{"compound": "monoclinic Sr4CoNi3Ga8", "space_group": "Cm, No. 8", "method": "r2SCAN+rVV10", "D(E) averaged from about 0.4 eV below to about 0.4 eV above EF [states/eV per atom]": 0.526}
{"compound": "trigonal InBi4Se7", "space_group": "P-3m1, No. 164", "method": "optB86b-vdW", "remark": "doubtful: the average over energy may be far from the value at the Fermi level itself, and can even change the other way", "D(E) averaged from about 0.4 eV below to about 0.4 eV above EF [states/eV per atom]": 0.242}
{"compound": "orthorhombic NiSiP2", "space_group": "Ima2, No. 46", "method": "WC", "D(E) averaged from about 0.4 eV below to about 0.4 eV above EF [states/eV per atom]": 0.476}
{"compound": "orthorhombic Cu2ZnSnS4", "space_group": "Ama2, No. 40", "method": "PBEsol+D3(BJ)", "D(E) averaged from about 0.4 eV below to about 0.4 eV above EF [states/eV per atom]": 0.282}
{"compound": "monoclinic Ti8MnWCo2", "space_group": "C2/m, No. 12", "system": "+1.5% shear strain between [100] and [010]", "method": "HSE06", "D(E) averaged from about 0.4 eV below to about 0.4 eV above EF [states/eV per atom]": 0.814}
{"compound": "tetragonal MnNiZn6", "space_group": "I4/mmm, No. 139", "system": "at 12 GPa", "method": "r2SCAN", "D(E) averaged from about 0.4 eV below to about 0.4 eV above EF [states/eV per atom]": 0.311, "maximum atom-resolved spin moment [μB]": 3.109}
{"compound": "monoclinic Fe3Cu5", "space_group": "P2/m, No. 10", "method": "HSE06", "D(E) averaged from about 0.4 eV below to about 0.4 eV above EF [states/eV per atom]": 0.317, "maximum atom-resolved spin moment [μB]": 3.369}
{"compound": "tetragonal MnAu9Pt2", "space_group": "P4/mmm, No. 123", "method": "PBEsol", "D(E) averaged from about 0.4 eV below to about 0.4 eV above EF [states/eV per atom]": 0.431, "degree of spin polarisation around EF [%]": -15.60, "maximum atom-resolved spin moment [μB]": 4.007}
{"compound": "MnGeTe3", "space_group": "R-3", "system": "spins alternating (10-10) planes", "method": "r2SCAN+rVV10", "D(E) averaged from about 0.4 eV below to about 0.4 eV above EF [states/eV per atom]": 0.462, "maximum atom-resolved spin moment [μB]": 3.744}
{"compound": "C4H6Se4", "space_group": "P21/c", "method": "vdW-DF2", "D(E) averaged from about 0.4 eV below to about 0.4 eV above EF [states/eV per atom]": 0.223}
{"compound": "trigonal Ba3Nb2SnO9", "space_group": "P-3m1, No. 164", "system": "+1% biaxial strain in the (10-10) plane", "method": "PBEsol", "D(E) averaged from about 0.4 eV below to about 0.4 eV above EF [states/eV per atom]": 0.285, "ΔE vs. the undeformed cell [meV atom⁻¹]": 2.363, "average of the two in-plane principal stresses (tension taken as positive) [GPa]": 2.978}
{"compound": "monoclinic La2Mn2Al2C", "space_group": "C2/m, No. 12", "system": "spins alternating (010) planes", "method": "BEEF-vdW", "D(E) averaged from about 0.4 eV below to about 0.4 eV above EF [states/eV per atom]": 0.924, "maximum atom-resolved spin moment [μB]": 1.919}
{"compound": "monoclinic In2GaSb3", "space_group": "C2/c, No. 15", "method": "HSE12s", "D(E) averaged from about 0.4 eV below to about 0.4 eV above EF [states/eV per atom]": 0.514}
{"compound": "trigonal Hf4TiNbN6", "space_group": "P3m1, No. 156", "method": "PBEsol", "D(E) averaged from about 0.4 eV below to about 0.4 eV above EF [states/eV per atom]": 0.332}
{"compound": "monoclinic C14H10N4S4", "space_group": "C2/m, No. 12", "system": "-2.4% uniaxial strain along [001]", "method": "r2SCAN+D3(BJ)", "D(E) averaged from about 0.4 eV below to about 0.4 eV above EF [states/eV per atom]": 0.168, "ΔE vs. the undeformed cell [meV atom⁻¹]": 1.106, "tension-positive uniaxial stress [GPa]": -1.585}
{"compound": "rhombohedral CaMgAg3AuIn2", "space_group": "R3m, No. 160", "system": "R3m order with 17% unlike pairs", "method": "PBEsol", "D(E) averaged from about 0.4 eV below to about 0.4 eV above EF [states/eV per atom]": 0.323}
{"compound": "triclinic C14H10N4Se4", "space_group": "P-1, No. 2", "method": "r2SCAN+D3(BJ)", "D(E) averaged from about 0.4 eV below to about 0.4 eV above EF [states/eV per atom]": 0.125}
{"compound": "BaCuCrAs2", "space_group": "I-4m2", "system": "spins 120° spiral", "method": "r2SCAN", "D(E) averaged from about 0.4 eV below to about 0.4 eV above EF [states/eV per atom]": 0.586, "maximum atom-resolved spin moment [μB]": 3.000}
{"compound": "Nb7Co6", "space_group": "R-3m", "system": "+2% uniaxial strain along [1-100]", "method": "MS-B86bl", "D(E) averaged from about 0.4 eV below to about 0.4 eV above EF [states/eV per atom]": 1.007}
{"compound": "trigonal ordered MoZrS2.5Te1.5", "space_group": "P3m1, No. 156", "method": "HSE06", "D(E) averaged from about 0.4 eV below to about 0.4 eV above EF [states/eV per atom]": 0.303}
{"compound": "pyrite-type IrO2", "system": "+3% biaxial strain in the (001) plane, other dimensions held", "method": "mBEEF", "D(E) averaged from about 0.4 eV below to about 0.4 eV above EF [states/eV per atom]": 0.658}
{"compound": "orthorhombic TiHf2VO8", "space_group": "C222, No. 21", "system": "+2% biaxial strain in the (100) plane, other dimensions held", "method": "WC", "D(E) averaged from about 0.4 eV below to about 0.4 eV above EF [states/eV per atom]": 0.281, "degree of spin polarisation around EF [%]": 95.78, "maximum atom-resolved spin moment [μB]": 0.945}
{"compound": "monoclinic SrLaAgZn", "space_group": "Pm, No. 6", "system": "Pm order with 75% unlike pairs", "method": "PBEsol", "D(E) averaged from about 0.4 eV below to about 0.4 eV above EF [states/eV per atom]": 0.898, "energy relative to the Amm2 ordering [meV atom⁻¹]": -7.120}
{"compound": "Ba3SrFe2Se9", "space_group": "P3m1", "system": "at 6 GPa", "method": "SOGGA", "remark": "not the ground state", "D(E) averaged from about 0.4 eV below to about 0.4 eV above EF [states/eV per atom]": 0.810, "degree of spin polarisation around EF [%]": -6.51, "maximum atom-resolved spin moment [μB]": 2.431}